We ran r²SCAN+U on Ca5Mn8O13 [#160] and found that its CBM effective mass is 0.51 m_e.

When Ca2H2Te [#139] is calculated with r2SCAN, the CBM effective mass is 0.44 m_e.

When ZnGaON [#29] is calculated with r2SCAN, the CBM effective mass is 0.20 m_e.

We ran r²SCAN+rVV10 on RbLiCdTe2 [#119] and found that its CBM effective mass is 0.20 m_e.

We ran r2SCAN on PbP2O6 [#14] and found that its CBM effective mass is 1.00 m_e.

We ran r2SCAN on MgCdS2 [#115] and found that its CBM effective mass is 0.25 m_e.

We ran r2SCAN on LaGa3(BO3)4 [#155] and found that its CBM effective mass is 1.90 m_e.

We ran r2SCAN on Sm2UO6 [#71] and found that its CBM effective mass is 4.00 m_e.

When Na3Y(CO3)3 [#40] is calculated with r2SCAN, the CBM effective mass is 0.98 m_e.

We ran r²SCAN+rVV10 on C12H8BrF3N2O3 [P-1] and found that its CBM effective mass is 19.00 m_e.

When Ge2Nb2O7 [#4] is calculated with r2SCAN, the CBM effective mass is 2.20 m_e.

When CsBiGeTe3 [#11] is calculated with r²SCAN+rVV10, the CBM effective mass is 0.31 m_e.

We ran r2SCAN on Ba3Al10TiO20 [#12] and found that its CBM effective mass is 5.30 m_e.

We ran r2SCAN on Li4Y3ScS8 [#166] and found that its CBM effective mass is 0.66 m_e.

We ran r²SCAN+rVV10 on KBaPS4 [#62] and found that its CBM effective mass is 0.81 m_e.

We ran r2SCAN on LaVON2 [#1] and found that its CBM effective mass is 1.30 m_e.

We ran r2SCAN on B2SO6 [#72] and found that its CBM effective mass is 0.70 m_e.

We ran r2SCAN on BaLa2RuO7 [P21/c] and found that its CBM effective mass is 22.00 m_e.

When Tl4Ta2Se11 [P-1] is calculated with r²SCAN+rVV10, the CBM effective mass is 1.90 m_e.

We ran r2SCAN on Na3Al(BO3)2 [#164] and found that its CBM effective mass is 0.55 m_e.

We ran r²SCAN+rVV10 on Ba2BiPaS6 [C2/m] and found that its CBM effective mass is 8.60 m_e.

When RaLaEuZnO5 [#69] is calculated with r2SCAN, the CBM effective mass is 16.00 m_e.

We ran r2SCAN on Ca2RuSbO6 [#14] and found that its CBM effective mass is 25.00 m_e.

When Ba4MgSi2N6 [#70] is calculated with r2SCAN, the CBM effective mass is 0.84 m_e.

We ran r2SCAN on Sc2Ti2O7 [#12] and found that its CBM effective mass is 4.50 m_e.

When Cr3B7O13Br [F-43c] is calculated with r²SCAN+U, the CBM effective mass is 30.00 m_e.

We ran r²SCAN+rVV10 on K3SeF [Pm-3m] and found that its CBM effective mass is 0.32 m_e.

When LiAc2SbO6 [#12] is calculated with r2SCAN, the CBM effective mass is 0.55 m_e.

When Rb5GaBr6 [#12] is calculated with r²SCAN+rVV10, the CBM effective mass is 1.20 m_e.

When AuGaS2 [#166] is calculated with r2SCAN, the CBM effective mass is 0.27 m_e.

We ran r²SCAN+rVV10 on BaAg2Se2 [#141] and found that its CBM effective mass is 0.43 m_e.

When NaHg2O2I [#180] is calculated with r2SCAN, the CBM effective mass is 0.45 m_e.